Computed values

| Crystal | Space group | System | Theory | Remark | Result |
|---|---|---|---|---|---|
| m-hafnium oxide | - | point defect Ti_i, net spin 0 μB at charge +2 and 1 μB at charge +1 | DD-r2SCAN | the spin is unsure; a lower electronic state was found; the host also self-traps holes; such values missed their lab check | vertical emission energy if radiative (hole capture at charge +1) 3.73 eV; vertical photoionization energy (hole release from charge +2) 5.49 eV |
| the reaction CHCHCHCHC* → CHCHCH* + CHC* on Al/Ir-terminated IrAl(110) | - | - | optB88-vdW//rev-vdW-DF2 | not checked against measurements | reaction energy (each species adsorbed separately) -0.08 eV |
| InGaZnO4 in the amorphous phase | - | O atom (neighbours Zn at 1.87 Å (which has 4 O), Zn at 2.01 Å (4 O), Zn at 2.07 Å (6 O), In at 2.14 Å (6 O); 2.59 Å from the defect) at interstitial H (charge 0; as H on metal; nearest metals Zn at 1.9 Å, In at 2.7 Å, Ga at 2.9 Å, Ga at 3.2 Å and In at 3.2 Å) | HSE06 on r2SCAN geometries | a learned potential made the glass; the structure isn't a minimum in HSE06; this form is never the stable one in HSE06 | isotropic ¹⁷O hyperfine coupling -16.1 MHz; principal ¹⁷O hyperfine value (smallest in size) -8.0 MHz; principal ¹⁷O hyperfine value (middle in size) -8.1 MHz; principal ¹⁷O hyperfine value (largest in size) -32.2 MHz |
| polar orthorhombic HfO2 with Ti substituting for 6.25% of the cations | - | (001) film at -3% biaxial strain, one quasi-random Hf30Ti2O64 cell, single domain, axis 1 the long one and 3 along the polarization as counted from fluorite | PBEsol | not checked against measurements | elastic constant C44 93 GPa; elastic constant C55 107 GPa; elastic constant C66 159 GPa |
| clean Ir(111) | - | Hf atom (bonded to 4 N, and to 2 Ir of the surface) of intact adsorbed Hf(NMe2)4, coverage 0.98 per nm² | r2SCAN on r2SCAN+rVV10 geometries | - | Bader charge of Hf (ground state) 2.28 e; Bader charge of Hf (with the core hole, counting its charge) 2.18 e; adsorbate's gain of Bader electrons with the core hole (which overstates the charge transfer) 0.86 |
| a-InZnO (In:Zn = 5:1) | - | O atom (bonded to 4 In; 2.92 Å from the defect) at interstitial H (charge -1; as H on metal; nearest metals In at 2.0 Å, In at 2.0 Å, In at 2.7 Å, In at 3.1 Å and In at 3.2 Å) | r2SCAN | not checked against measurements; a learned potential made the glass; usually not the lowest form at this charge; includes a lasting rearrangement of the glass; without the cell's charged background, about 0.2 eV higher per unit of positive charge; with the core hole its sign may differ | initial-state O 1s binding-energy shift (relative to its element's mean in the defect-free film) 0.29 eV; initial-state O 1s binding-energy shift (relative to the same atom without the defect) 0.06 eV |
| palladium silicide (Pd2Si) | No. 189 | N interstitial migration, in the fastest direction, along [001], under 1 bar each of NH3 and H2, as if the solution stayed dilute and no compound formed | r2SCAN + harmonic transition-state theory | not checked against measurements; one saddle of the network is mostly a move of host atoms, with an assumed prefactor | log10 of the permeability in atoms/(m s) (100 °C) -26.6; log10 of the permeability in atoms/(m s) (400 °C) -4.3; log10 of the permeability in atoms/(m s) (800 °C) 6.2 |
| Hf2Si2O5N2 glass | - | reaction Hf-N + HF → Hf-F + H-N of one molecule with one Hf-N bond, at one 2.22 Å bond picked as typical, with the attacked Hf bonded to 3 O and 4 N, and the leaving N to 4 Hf at angles of 94°, 112° and 113° to the bond | r2SCAN on r2SCAN+rVV10 geometries | the same calculation in r2SCAN+rVV10 missed its lab check on reaction energies; a learned potential made the glass; other bonds change too; the search is unsure in glasses with a metal; the molecule splits at another bond first; the attacked bond doesn't fully break | reaction energy (from the free gas and the empty glass, negative if favourable) -0.57 eV |